DFT results

BiIn5Ag2Ni2 (No. 156) by AM05 → density of electronic states g(E) within roughly 0.2 eV on either side of the Fermi level 0.475 states/eV per atom
VNbI6 (No. 162) by r²SCAN+SOC → net magnetization 0.25 Bohr magnetons per atom
C10H8BF2N2 (P-1) by rVV10 → average volume per atom 9.5 A^3/atom
Zr2Sn3SSe9 (No. 156) by r²SCAN+D3(BJ) → electron effective mass 0.47 m₀
La6Co2Mn (P-31m) by SOGGA → average volume per atom 27.8 A^3/atom
bismuth phosphide (BiP) (No. 166), under 0.5 GPa by r²SCAN → density of electronic states g(E) within roughly 0.2 eV on either side of the Fermi level 0.073 states/eV per atom, enthalpy relative to the C2/m phase 93.09 meV per atom
InScS2 (No. 194), (10-10) biaxial strain, ε = -0.5% by MGGAC → hole eff. mass (directional harmonic avg.) 0.325 m₀
AgCaGe (No. 194) by DFT-LDA → average volume per atom 20.1 A^3/atom
CoRh7 (No. 225) by mBEEF (remark: not the ground state; doubtful: it includes the strain energy of another functional's geometry) → ΔHf 0.01 eV atom⁻¹
BaMgIn3 (I-4m2) by r²SCAN → a-axis lattice constant 4.835 angstrom, cell parameter along the c axis 12.60 angstrom, D_calc 5.707 g/cm3, mean nearest-neighbour (NN) spacing 3.076 angstrom, smallest first-neighbour distance of indium 2.873 angstrom, longest In bond length in the first coordination shell 2.963 angstrom
AgCN (R3m), -1% biaxial strain in the (11-20) plane by PET-OMAD-S+D3(BJ) (machine-learned potential) (remark: doubtful: it relaxed to a cell whose proportions differ from the given one's by over 8%) → average volume per atom 15.9 A^3/atom
BiAlRbH (No. 156) by MACE-MPA-0 (machine-learned potential) → shear modulus (VRH average) 9.49 GPa, VRH-averaged elastic modulus E 24.70 GPa, elastic stiffness constant C11 41.43 GPa, elastic stiffness constant C12 15.90 GPa, elastic stiffness constant C13 13.10 GPa, elastic stiffness constant C33 26.11 GPa